DFT results

At the DFT-PBEsol level, La3Sc2N5 in C2/m (+0.5% biaxial strain in the (001) plane) shows a lattice parameter a of 11.84 angstrom, a lattice constant b of 3.485 angstrom, a c-axis length of 8.581 angstrom, a crystal density of 6.220 g/cc, a mean distance to the closest neighbouring atom of 2.338 angstrom and a minimum first-shell coordination distance d_min of Sc of 2.201 angstrom. According to DFT-PBEsol, rhombohedral ordered Cd0.5Hg0.5S0.5Se0.5 in R3m, No. 160 (-3% biaxial strain parallel to (0001)) has a lattice parameter a of 4.110 angstrom, a c-axis length of 21.30 angstrom, a crystal density of 6.778 g/cc, a mean distance to the closest neighbouring atom of 2.538 angstrom, a minimum first-shell coordination distance d_min of Hg of 2.542 angstrom and a longest center-to-vertex distance in the Hg coordination polyhedron of 2.631 angstrom. According to DFT-PBEsol, CaMgOS in R3m (remark: doubtful: the cell's symmetry or starting geometry may have kept it from a lower structure) has a lattice parameter a of 3.519 angstrom, a c-axis length of 17.32 angstrom, a crystal density of 3.017 g/cc and a mean distance to the closest neighbouring atom of 2.411 angstrom. At the PBE+D3(BJ) level, LiMo3Se6 in P-3m1 shows a lattice parameter a of 3.284 angstrom, a c-axis length of 19.64 angstrom, a crystal density of 6.961 g/cc and a mean distance to the closest neighbouring atom of 2.557 angstrom. At the DFT (LDA) level, triclinic copper iron vanadium oxide (CuFeV4O12) in P-1, No. 2 ([100] axis strained uniaxially by +0.5%) shows a lattice parameter a of 5.052 angstrom, a lattice constant b of 6.649 angstrom, a c-axis length of 7.011 angstrom, a crystal density of 3.962 g/cc, a mean distance to the closest neighbouring atom of 1.720 angstrom and a minimum first-shell coordination distance d_min of O of 1.638 angstrom. At the DFT-PBEsol level, HfSiSe in P4/nmm (+2% biaxial strain in the (001) plane) shows a lattice parameter a of 3.659 angstrom, a c-axis length of 8.080 angstrom, a crystal density of 8.765 g/cc, a mean distance to the closest neighbouring atom of 2.707 angstrom, a minimum first-shell coordination distance d_min of Se of 2.766 angstrom and a longest center-to-vertex distance in the Se coordination polyhedron of 3.229 angstrom. Measurements on unstrained HfSiSe (tetragonal, P4/nmm) find a = 3.63, c = 8.32 Å and a density of 8.65 g/cm³ (X-ray density). According to DFT-PBEsol, IrSn2 in Fm-3m (at 1 GPa) has a lattice parameter a of 6.322 angstrom, a crystal density of 11.30 g/cc, a mean distance to the closest neighbouring atom of 2.737 angstrom, a minimum first-shell coordination distance d_min of Sn of 2.737 angstrom, a longest center-to-vertex distance in the Sn coordination polyhedron of 2.737 angstrom and a volumetric change of -0.745 %. Experiment gives IrSn2 (fluorite type, Fm-3m) at ambient pressure a = 6.338 Å. According to DFT-PBEsol, MnBi in P63/mmc (at 6 GPa) has a lattice parameter a of 4.115 angstrom, a c-axis length of 5.476 angstrom, a crystal density of 10.91 g/cc, a mean distance to the closest neighbouring atom of 2.740 angstrom, a minimum first-shell coordination distance d_min of Bi of 2.742 angstrom and a longest center-to-vertex distance in the Bi coordination polyhedron of 2.742 angstrom. In experiments on MnBi (NiAs type, P63/mmc) at ambient pressure, a = 4.26, c = 6.08 Å. In experiments on MnBi (hexagonal, P63/mmc) at ambient pressure, the density is 8.8 g/cm³. According to DFT (r2SCAN), monoclinic Al3B5As8 in Cm, No. 8 (+1% biaxial strain parallel to (010)) has a lattice parameter a of 12.84 angstrom, a lattice constant b of 3.565 angstrom, a c-axis length of 12.34 angstrom, a crystal density of 4.317 g/cc, a mean distance to the closest neighbouring atom of 2.081 angstrom and a minimum first-shell coordination distance d_min of Al of 2.181 angstrom. According to DFT-PBE, LaMnO3 in Pm-3m (at 9 GPa) has a lattice parameter a of 3.840 angstrom, a crystal density of 7.090 g/cc, a mean distance to the closest neighbouring atom of 2.079 angstrom, a minimum first-shell coordination distance d_min of O of 1.920 angstrom, a longest center-to-vertex distance in the O coordination polyhedron of 1.920 angstrom and a volumetric change of -4.698 %. As measured, LaMnO3 (Pnma) at ambient pressure has a density of 6.84 g/cm³. At the DFT-PBEsol level, triclinic rhenium antimonide (ReSb4) in P-1, No. 2 (+1% biaxial strain parallel to (100)) shows a lattice parameter a of 6.317 angstrom, a lattice constant b of 7.123 angstrom, a c-axis length of 7.170 angstrom, a crystal density of 8.472 g/cc, a mean distance to the closest neighbouring atom of 2.654 angstrom and a minimum first-shell coordination distance d_min of Re of 2.630 angstrom. According to DFT-PBE, rhombohedral intermetallic Fe4Mn in R-3m, No. 166 (under an applied pressure of 4.5 GPa) has a lattice parameter a of 2.447 angstrom, a c-axis length of 30.07 angstrom, a crystal density of 8.888 g/cc and a mean distance to the closest neighbouring atom of 2.444 angstrom.